When SnPtSe4 in P-3m1 (+1.5% uniaxial strain along [11-20], other dimensions held) is calculated with LDA, the density of states within about 0.2 eV of the Fermi energy is 0.199 states/eV per atom.

When HfZrPb2O6 in Pmm2 (+2% biaxial strain parallel to (001)) is calculated with PBEsol, the strain energy E_s is 8.483 meV atom⁻¹ and the mean biaxial stress (tension positive) is 5.023 GPa.

When TaN in P63/mmc is calculated with PBEsol, the bulk modulus B_0 is 364 GPa. As measured, TaN (phase not stated) has a bulk modulus of 288 GPa.

We ran optB88-vdW on Ta3NbSi4 in Pmm2 (remark: doubtful: it includes the strain energy of another functional's geometry) and found that its ΔH_f is -0.21 eV per atom.

When Ga3In2P5 in R3m (under 4 GPa) is calculated with PBEsol, the computed band gap E_g is 0.90 eV. In the lab, Ga0.6In0.4P (alloy, F-43m) shows an optical gap of 1.85 eV (approximate, 3.5-4 nm film made by ion implantation on GaP(111), optical absorption).

We ran PBE on InGaAlP3 in P3m1 (+4.5% shear strain between [0001] and [11-20]) and found that its frequency of the lowest Γ-point optical mode (negative values denote imaginary frequencies) is 58.79 cm^-1.

When MoSeTe in P-6m2 is calculated with LDA (remark: doubtful: it includes the strain energy of another functional's geometry), the ΔH_f is -0.44 eV per atom.

When NbSiC2 in R3m is calculated with LDA, the density of states within about 0.2 eV of the Fermi energy is 0.474 states/eV per atom and the average v_F is 3.305 10⁵ m/s.

We ran PBE on NbTaO5 in Cm and found that its average volume per atom is 18.3 Å³/atom.

We ran rVV10 on Mo2S2SeTe in P3m1 (+1% biaxial (0001) strain at constant perpendicular cell length) and found that its computed min. direct gap is 0.972 eV.

When Li6S2ClI in P4/mmm is calculated with WC (remark: doubtful: it includes the strain energy of another functional's geometry), the ΔH_f is -1.34 eV per atom.

We ran PBEsol on yttrium niobate (YNbO4) in Cmmm and found that its m_e* is 0.83 m₀.